Computed values

[r2SCAN+rVV10] graphite (C) (P63/mmc), -0.75% uniaxial strain along [1-100]: average transverse strain = 0.030 %
[mTASK] orthorhombic potassium niobium oxide: calculated VBM–CBM gap = 3.3 eV
[MS-B86bl] tetragonal mercury(II) fluoride (P42/mnm): hole eff. mass (directional harmonic avg.) = 3.235 m_0
[PET-OMat-S (machine-learned potential)] orthorhombic InGaAs2 (Pmm2): formation enthalpy = 0.1 eV/atom
[rVV10] cubic PuAl3, +3% (001) biaxial strain: calculated VBM–CBM gap = 0.0 eV
[HSE06+D3] monoclinic C8H8N2Se2 (C2/c), under an applied pressure of 3 GPa: ρ_calc = 2.436 g cm⁻³, average nearest-neighbor distance ⟨dNN⟩ = 1.181 Å, mean first-shell distance at the Se site = 1.850 Å
[PBEsol] orthorhombic CsAu2Br3 (Cmcm) (remark: doubtful): lattice constant b = 13.06 Å
[MACE-MPA-0 (machine-learned potential)] rhombohedral Co2Pt2Cu3 (R3m) (remark: without LO-TO splitting): highest Γ-point phonon frequency = 233 cm^-1